Calculated properties

CuInSn (No. 131) by MACE-MPA-0 (machine-learned potential) => lowest optical phonon at the zone centre (negative if imaginary) 48.97 cm⁻¹
SnPt3SSe7 (No. 156), neutral vacant selenium site (site 5 of 7), 48-atom simulation cell, with respect to the elemental phases by r2SCAN+D3(BJ) => formation energy 2.3 eV